Calculated properties

When an isolated pair of neutral B and Zr atoms (lowest electronic state found, head-on collision, by centre-of-mass energy) is calculated with scalar-relativistic r2SCAN (remark: not checked against measurements), the distance of closest approach at 300 eV is 0.577 Å, the distance of closest approach at 1000 eV is 0.3759 Å and the distance of closest approach at 3000 eV is 0.2303 Å. When thermal ALD of NiAl on Al/Ni-terminated NiAl(110) from Ni(tmeda)Cl2, then Al(CH3)3 (doses: 10 Pa for 2 s then 100 Pa for 10 s, with 5 s purges, tmeda: tetramethylethylenediamine) is calculated with a mean-field microkinetic model on r2SCAN+rVV10//rev-vdW-DF2 (worse than guessing on published processes) (remark: this model missed its lab check; the model has no sink for the precursor's carbon, so any that stays limits growth; the precursor may be bound too weakly, as this method favours another spin; no growth of NiAl, with solid C favoured; that may be false, as this functional puts deposition too far uphill), the net Al atom uptake per ALD cycle at 100 °C is 0.00 atoms/nm², the net Ni atom uptake per ALD cycle at 100 °C is 0.00 atoms/nm², the net Al atom uptake per ALD cycle at 200 °C is 0.00 atoms/nm² and the net Ni atom uptake per ALD cycle at 200 °C is 0.00 atoms/nm².